DFT results

r²SCAN+U predicts that CsF6NaNp (P-31c, #163) has a 5p orbital population per Cs atom (occupied states) of 6.0, an occupied Cs 5p band center relative to the valence band maximum of -6.45 eV, a 6d orbital population per Np atom (occupied states) of 1.2, an occupied Np 6d band center relative to the valence band maximum of -4.25 eV, a 5f orbital population per Np atom (occupied states) of 3.6 and an occupied Np 5f band center relative to the valence band maximum of -0.77 eV.